With HSE06 ΔSCF on r²SCAN+rVV10 geometries, we obtain for a surface Al atom (bonded to 3 O, and to Cl of the adsorbate; 0.3 Å above the adsorbate-free surface's top heavy atom) beside intact adsorbed SiHCl3 on Al₂O₃(0001) (α phase, clean surface) (at a coverage of 0.73/nm²) (remark: its lab check passed, but had no case like this; at best metastable, as a reacted form is lower; a bond of the surface opens) an Al 2p3/2 binding energy shift relative to the substrate peak of -0.10 eV.
With r²SCAN ΔSCF on r²SCAN+rVV10 geometries, we obtain for a surface Al atom (bonded to 6 Ni and 4 Al, and to Cl of the adsorbate; 0.1 Å above the adsorbate-free surface's top heavy atom; one of 4 alike) beside intact adsorbed TaCl5 on bare NiAl(110) surface (at a coverage of 1.08/nm²) (remark: its lab check passed, but had no case like this) an Al 2p3/2 binding energy shift relative to the substrate peak of 0.43 eV, an Al 2p3/2 initial-state shift vs. the substrate line of 0.54 eV and a ΔBE_final(Al 2p3/2) vs. substrate peak of -0.11 eV.
Calculations on a surface Al atom (bonded to 6 Ru and 4 Al, and to Ga of the adsorbate; 0.1 Å below the adsorbate-free surface's top heavy atom) beside intact adsorbed GaMe3 on bare RuAl(110) surface (at a coverage of 1.00/nm²) with RPBE ΔSCF on r²SCAN+rVV10 geometries (remark: its lab check passed, but had no case like this; at best metastable, as a reacted form is lower) yield an Al 2p3/2 binding energy shift relative to the substrate peak of 0.17 eV.